compound & symmetry & case & theory & mid-gap defect formation energy in the most favourable chemical-potential limit [eV] \\
\hline
rhombohedral BaSiO3 & #166 & cobalt incorporated on the silicon sublattice & the study of a defect (r2SCAN, against HSE06's band edges) & -2.57 \\